DFT results

Co₃NdSi₂ (P6/mmm, #191) / r²SCAN / crystallographic density D_x: 7.50 g cm⁻³ / formation energy ΔE_cp relative to the most competing phases: 71 meV per atom / electronic density of states at the Fermi level N(E_F): 0.37 per eV per atom
TaScC (Imma, #74) / r²SCAN / magnetic moment: 0.0 μB/atom
Zr₇Ba₆CsO₂₁ (R3̄, #148) / r²SCAN / ΔH_f: -3.5 eV per atom
Al₂TaHf (I4/mmm, #139) / r²SCAN / ΔH_f: -0.3 eV per atom
sodium aluminate (Cm, #8) / r²SCAN / average volume per atom: 12 Å³/atom
BaPdS (Cmcm), neutral S vacancy, S-rich / r²SCAN / E_f: 3.8 eV
MgHgTe2 (P3m1) / HSE06 / computed minimum direct energy gap: 1.03 eV / computed SOC-corrected band gap: 0.74 eV
In₂Mg₄N (I4₁/amd, #141), Hᵢ defect / revTPSS (remark: in a cell of 28 atoms) / binding energy of a single interstitial H atom: -0.58 eV / partial atomic volume of a single added H atom: 2.7 Å3
α-lithium gallate (R3̄m, #166) / r²SCAN+rVV10 / ΔH_f: -2.2 eV per atom
SbTeS (P1̄, #2) / r²SCAN+rVV10 / modulus of rigidity (G): 10 GPa / modulus of elasticity: 26 GPa
pyrochlore lutetium pyrogermanate (Fd3̄m, #227) / HSE06 / ΔH_f: -2.7 eV per atom
Zr2Ni2Sn (P4/mbm), (211) surface, no spin / r²SCAN / surface formation energy: 1.8 J m⁻²
AlZn₁₇ZrLa₁₇Si₁₈ (Pmm2, #25) / r²SCAN / average volume per atom: 22 Å³/atom
AlSi₄C₄N (Pmc2₁, #26) / r²SCAN / average volume per atom: 10 Å³/atom
La4O5(O2) (Iba2) / r²SCAN / crystallographic density D_x: 5.87 g cm⁻³ / cohesive energy: 6.56 eV per atom
HfMg₂B₃ (P3̄m1, #164) / r²SCAN / ΔH_f: -0.6 eV per atom
Zr2TeI2 (P-62c), (0001) surface / r²SCAN+rVV10 / surface formation energy: 0.1 J m⁻²
Bi2Te3 (P-3m1) / r²SCAN+rVV10 / ΔH_f: -0.3 eV per atom; vs lab value: Bi2Te3 (R-3m): formation enthalpy = -17.9 kcal/mol, or -0.155 eV/atom (298 K, EMF)
Hf₆SbN₂ (C222₁, #20) / r²SCAN / ΔH_f: -1.1 eV per atom
BeCo₂Ti (Fm3̄m, #225) / r²SCAN / bulk modulus: 209 GPa
LaNiPdP2 (P4/nmm), (112) surface, no spin / r²SCAN / vacuum work function: 3.9 eV
Mg16TcAs7N24 (P1) / r²SCANh (remark: the magnetic order is undecided) / magnetic moment: 0.0 μB/atom
MnSi₁₅N₃₂ (R3̄, #148) / r²SCAN / computed bandgap: 2.0 eV
Ta₂S (P2/c, #13), (100) surface plane / r²SCAN / vacuum work function: 4.5 eV
MoSi (P4/nmm, #129), (110) surface plane / r²SCAN / surface formation energy: 2.2 J m⁻²
Al₂Li₂GeTe₆ (C2, #5), (001) surface plane, slab: large / the study of adsorption in HSE06 (starting from r²SCAN+rVV10's structures) / HSE06 ΔE_ads(H): -0.22 eV
SbB₄As₃O₁₆ (R3, #146) / an optimally tuned hybrid with spin-orbit coupling / computed bandgap: 7.0 eV
HgCu₈Ba₇Si₁₆O₄₈ (C2, #5) / HSE06 / ΔH_f: -2.5 eV per atom
K2CdO2 (Pbcn) / HSE06 / computed bandgap: 2.8 eV
Fe₄GeAs₃Te₄ (P1, #1) / r²SCAN / magnetic moment: 0.1 μB/atom
Ga₆CoBa (P4/mmm, #123), (102) surface plane / r²SCAN / vacuum work function: 3.9 eV
Au₆AgCu₄Pd (Pmmm, #47), (113) surface plane / r²SCAN / surface formation energy: 1.1 J m⁻²